DFT results

| Crystal | Symmetry | Method | Remark | Cd2STe–Cd2SeTe mixing energy (P3m1 endmembers as reference) [meV per atom] |
|---|---|---|---|---|
| Cd6SeS2Te3 | P31m | HSEsol | doubtful: it includes the strain energy of another functional's geometry | -1.092 |
| Cd6Se2STe3 | P31m | LAK | doubtful: it includes the strain energy of another functional's geometry | -0.953 |
| Cd8Se3STe4 | P3m1 | HSE06 | doubtful: it includes the strain energy of another functional's geometry | 0.131 |